tetragonal MoAl [P4/nmm, No. 129], (100) surface plane, film thickness 6.4 Å by PBEsol -> work function 4.17 eV
Mn2Ga2Sn, slab model of the (0001) surface, thickness: approx. 15 Å, indexing: ordered cell, substitution: Pb for outermost Ga by WC -> work function 3.93 eV
orthorhombic ScCuSnSe2Te [Cmcm, No. 63], (010) surface plane, film thickness 13.4 Å by PBEsol -> work function 3.99 eV
Rh3Si [I4/mcm], (101) surface, 4.3 Å film by HSEsol -> work function 4.97 eV
tetragonal IrRhCoAl3 [P4mm, No. 99], (110) surface plane, film thickness 8.3 Å by r2SCAN -> work function 4.92 eV
IrCoAl2, slab model of the (110) surface, ~10 Å thick by vdW-DF2 -> work function 5.14 eV
hexagonal EuHg3 [P63/mmc, No. 194], (0001) surface plane, film thickness 5.0 Å by HSE06 (remark: not the ground state) -> work function 3.57 eV
tetragonal LaRuNiAs2 [P4/nmm, No. 129], (100) surface plane, film thickness 4.2 Å by BEEF-vdW -> work function 4.23 eV